PBE0-D3(BJ)//ωB97X-D3(BJ) run on gas-phase ion-pair formation e⁻ + SiEtF2 → SiF2⁻ + C2H5⁺ + e⁻ (remark: not checked against measurements) finished: thermochemical threshold Eth(0 K) = 9.46 eV
r2SCAN-D4//ωB97X-D3(BJ) run on dissociative electron attachment to gas-phase PFCl₂ yielding PFCl⁻ + Cl (remark: not checked against measurements) finished: thermochemical threshold Eth(0 K) = 2.43 eV
PBE0-D3(BJ)//ωB97X-D3(BJ) run on gas-phase ion-pair dissociation e⁻ + RuHCl₃ → RuHCl₂⁺ + Cl⁻ + e⁻ (remark: not checked against measurements; a ground state's spin is unsure) finished: thermochemical threshold Eth(0 K) = 8.55 eV
CCSD(T)//ωB97X-D3(BJ) run on the gas-phase dissociative ionization e⁻ + SnClI3 → SnI3 + Cl⁺ + 2 e⁻ (remark: not checked against measurements) finished: thermochemical threshold Eth(0 K) = 16.30 eV
CCSD(T)//ωB97X-D3(BJ) run on gas-phase ion-pair dissociation e⁻ + GeHI₂ → GeI₂⁺ + H⁻ + e⁻ (remark: not checked against measurements) finished: thermochemical threshold Eth(0 K) = 9.71 eV
B2GP-PLYP-D3(BJ)//ωB97X-D3(BJ) run on gas-phase ion-pair dissociation e⁻ + CClI₃ → CI₃⁺ + Cl⁻ + e⁻ (remark: not checked against measurements) finished: thermochemical threshold Eth(0 K) = 6.61 eV
r2SCAN-D4//ωB97X-D3(BJ) run on capture of a free electron by vapor-phase Co(SiCl₃)(CO) with dissociation to Co(SiCl₃)⁻ + CO (remark: not checked against measurements; a ground state's spin is unsure) finished: thermochemical threshold Eth(0 K) = 0.04 eV
B2GP-PLYP-D3(BJ)//ωB97X-D3(BJ) run on gas-phase dissociative ionization e⁻ + CrMe → Cr⁺ + CH3 + 2 e⁻ (remark: not checked against measurements) finished: thermochemical threshold Eth(0 K) = 8.65 eV
r2SCAN-D4//ωB97X-D3(BJ) run on gas-phase ion-pair dissociation e⁻ + ZrF₄(CO) → ZrF₃(CO)⁺ + F⁻ + e⁻ (remark: not checked against measurements) finished: thermochemical threshold Eth(0 K) = 10.31 eV
ωB97M-V//ωB97X-D3(BJ) run on gas-phase ion-pair formation e⁻ + AgMe → Ag⁺ + CH3⁻ + e⁻ (remark: not checked against measurements) finished: thermochemical threshold Eth(0 K) = 9.08 eV
r2SCAN-D4//ωB97X-D3(BJ) run on gas-phase ion-pair dissociation e⁻ + TiF₃Cl → TiF₃⁺ + Cl⁻ + e⁻ (remark: not checked against measurements) finished: thermochemical threshold Eth(0 K) = 9.86 eV
B2GP-PLYP-D3(BJ)//ωB97X-D3(BJ) run on the gas-phase dissociative electron attachment e⁻ + SiMe2(iBu) → SiMe(iBu)⁻ + CH3 (remark: not checked against measurements) finished: thermochemical threshold Eth(0 K) = 2.18 eV
r2SCAN-D4//ωB97X-D3(BJ) run on gas-phase dissociative ionization e⁻ + Ta(iPr)F4 → Ta(iPr)F3 + F⁺ + 2 e⁻ (remark: not checked against measurements) finished: thermochemical threshold Eth(0 K) = 23.66 eV
PBE0-D3(BJ)//ωB97X-D3(BJ) run on the gas-phase dissociative electron attachment e⁻ + GeMe3(OMe) → GeMe3⁻ + OCH3 (remark: not checked against measurements) finished: thermochemical threshold Eth(0 K) = 2.69 eV
PBE0-D3(BJ)//ωB97X-D3(BJ) run on gas-phase dissociative electron attachment e⁻ + TaF4(SMe) → TaF3(SMe) + F⁻ (remark: not checked against measurements) finished: thermochemical threshold Eth(0 K) = 2.59 eV
CCSD(T)//ωB97X-D3(BJ) run on gas-phase ion-pair dissociation e⁻ + MoOBr₄ → MoBr₄⁺ + O⁻ + e⁻ (remark: not checked against measurements; some of this molecule's thresholds have a large triples correction) finished: thermochemical threshold Eth(0 K) = 11.72 eV